DFT results

## K3As5O9 (space group P31m)
SevenNet-l3i5 (machine-learned potential) results
frequency of the lowest Γ-point optical mode (negative values denote imaginary frequencies): 42.12 cm-1

## ZrSSe (space group P-6m2)
optB88-vdW results
remark: doubtful
density of states N(E) averaged over approximately E_F ± 0.2 eV: 0.192 states/eV per atom

## MnFe2 (space group I4/mmm), -1.5% axial strain in the [110] direction
DFT-PBEsol results
remark: doubtful
density of states N(E) averaged over approximately E_F ± 0.2 eV: 1.124 states/eV per atom
mean Fermi velocity ⟨v_F⟩: 3.233 10⁵ m/s
spin polarisation in the vicinity of the Fermi level: -10.45 %
largest atomic spin magnetic moment: 1.520 Bohr magnetons
ΔE vs. the undeformed cell: 1.094 meV atom⁻¹
axial stress under uniaxial loading (tensile positive): -2.648 GPa

## VTiSi2 (space group Pmm2), ε_biax = -1.2% in the (010) plane
DFT-r2SCAN results
average volume per atom: 13.5 Å3/atom

## ordered In0.5Ga0.5P0.5As0.5 (space group Pmm2), ε_biax = -0.5% in the (100) plane
DFT-PBE results
average volume per atom: 24.8 Å3/atom

## ε-titanium monoxide
revPBE results
remark: doubtful: it includes the strain energy of another functional's geometry
energy relative to the C2/m phase: -34.42 meV atom⁻¹

## Pt2Mo-type Ni2V (space group Immm), ε_biax = +0.75% in the (010) plane
DFT-PBEsol results
distance from Ni to its farthest first-shell neighbor: 2.533 Å
out-of-plane strain normal to (010): -0.987 %

## Ni3Pd4 (space group R-3m), +3% equibiaxial strain in (0001), other strain components zero
DFT-PBEsol results
average nearest-neighbor distance: 2.555 Å
shortest Ni–X distance (X in the first shell): 2.435 Å
distance from Ni to its farthest first-shell neighbor: 2.746 Å

## SnSb2Se2Te2, 2D sheet, uniaxial ε = +1.6% along the shortest lattice translation
RPBE results
remark: doubtful
ionization energy: 4.53 eV

## lanthanum copper oxyselenide (space group P4/nmm), ε_biax = -1.5% in the (110) plane
PBEsol0 results
calculated bandgap: 3.30 eV
experimental value: unstrained LaCuOSe (tetragonal, P4/nmm): band gap = 2.82 eV (direct)

## Li4C2N3F3 (space group P-62m)
PBE+D3(BJ) results
formation energy: -0.44 eV/atom

## HfZrSe4 (space group P-3m1), +3.6% shear strain between [1-100] and [11-20]
PBE+D3(BJ) results
remark: without LO-TO splitting
highest Γ-point phonon frequency: 259 cm-1